At the r²SCAN level, an extra Y atom in amorphous TaN (relaxed from the largest voids, mean over sites) (remark: this method missed its lab check; a learned potential made the glass; an estimate, as the glass settled further at some sites; single hops understate the barrier to diffusion) shows an E_sol at the saddle point of the easiest hop, referenced to bulk Y of 1.90 eV.
According to ωB97M-V/SMD//B3LYP-D4, the first transition state for breaking the Si-C bond of Si(OH)₃-CH₃ (SiCOH low-k cluster model) with OH⁻ in aqueous solution (2 further explicit waters, etchant at 1 mol/L, associative path; at this point: Si-O forms) has a WBI of the Si–C bond to the leaving group of 0.77, an IAO charge on the central Si atom of 1.79 e, an IAO partial charge of the leaving carbon atom of -0.93 e and a WBI(Si–O, forming) of 0.23.
According to r2SCAN on HSE06 geometries, an interstitial platinum atom (Ptᵢ) in α-aluminum oxide (charge +1, spin 1/2, about C1 symmetry, nucleus: O with 4 Al at 1.91 to 2.03 Å and 1 Pt at 2.31 Å, 2.31 Å from the atom with the most spin) (remark: in a test radical the isotropic part was over 25% off the all-electron value) has a ¹⁷O hyperfine coupling (Axx + Ayy + Azz)/3 of -65.0 MHz and an electron–nuclear dipolar coupling constant T for ¹⁷O (A∥ = A_iso + 2T) of -14.3 MHz.
At the r2SCAN with semicore states level, an O atom (bonded to 2 In and 2 Zn at 1.94 to 2.20 Å) in amorphous In-Zn-O with In:Zn = 5:1 (pristine structure from quench run 5) (remark: such values missed their lab check; a learned potential made the glass; the sign means little, as η is near 1) shows a ¹⁷O quadrupole coupling constant (C_Q) of 1.21 MHz.
At the harmonic transition-state theory on optB88-vdW//rev-vdW-DF2 level, the CH₃N(C)CHCO* fragmentation step giving CH₃N(C)CH* + CO* on an Co(0001) slab (remark: the same calculation in rev-vdW-DF2 missed its lab check on barriers) shows a log10 k_fwd (s⁻¹) at 200 °C of 5.9, a log10 k_fwd (s⁻¹) at 300 °C of 7.2, a log10 k_fwd (s⁻¹) at 400 °C of 8.1 and a log10 of the backward rate constant in site⁻¹ s⁻¹ at 300 °C and unit coverages of 4.9.
At the r2SCAN+rVV10 level, the band of the bend of OH bonded to Si (mixed with the motion of the slab's own bonds; the higher in wavenumber of 2 such; one mode per cell) at the reacting site before the step O-H* + Si2Cl6 → O-Si(SiCl3)Cl2* + HCl (SiCl3 = trichlorosilyl) on amorphous SiO2 with 4.1 OH per nm² (1.5 nm² cell) (remark: not checked against measurements; one small patch, and a learned potential made the glass; less sure, as it couples to atoms that were held) shows an integrated IR absorption intensity per cell, polarised along the surface normal of 79 km/mol.
According to LAK on r2SCAN geometries, an In atom (bonded to 6 O at 2.16 to 2.41 Å) in amorphous In-Ga-Zn-O (In:Ga:Zn = 4:1:1) (pristine structure from quench run 5) (remark: such values missed their lab check, which had only other elements; a learned potential made the glass) has an indium-115 quadrupolar coupling C_Q of 264 MHz.
According to RPBE//r2SCAN+rVV10, the reaction Ga(C2H5)3(g) → Ga(C2H5)2* + C2H5* (dissociative adsorption; Ga(C2H5)2 goes to the N atom and C2H5 to the In atom) at two bonded surface atoms (bare In and bare N) on clean InN(101̄0) surface (A = 1.61 nm² per surface cell) (remark: r2SCAN+rVV10 missed its lab check on barriers) has an activation barrier from the adsorbed state of 0.04 eV, a transition state energy with respect to the isolated reactants of -0.25 eV and a reverse reaction barrier of 0.88 eV.